Computed values

At the DFT (r2SCAN) level, the (010) surface of EuF3 in Pnma (10.5 Å film) shows a CBM depth below vacuum of 7.95 eV. According to rVV10, a sheet of silicon(IV) selenide (SiSe₂) in P4̄m2, no. 115 (3-layer) has a CBM depth below vacuum of 4.19 eV. According to DFT (r2SCAN), a (100)-oriented surface of Ag₂AsSe₃ in Imm2, no. 44 (9.1 Å thick) has a CBM depth below vacuum of 4.75 eV. At the HISS level, a Ti_Cr center in a sheet of chromic iodide (CrI₃) (substitution level 1/8) shows a CBM depth below vacuum of 4.48 eV. At the PBEsol+D3(BJ) level, a (001)-oriented surface of BaCaSn in Pnma, no. 62 (9.6 Å thick) shows a CBM depth below vacuum of 0.88 eV. According to DFT (PBEsol), the (110) surface of PbZrF6 in Cmme (6.2 Å film) has a CBM depth below vacuum of 2.88 eV. According to DFT (PBEsol), a (110)-oriented surface of germanium ditelluride (GeTe₂) in I4̄2d, no. 122 (8.2 Å thick) has a CBM depth below vacuum of 4.14 eV. At the hybrid DFT (HSE06) level, a (001)-oriented surface of orthorhombic SrIrO₃ (11.0 Å thick) shows a CBM depth below vacuum of 4.92 eV.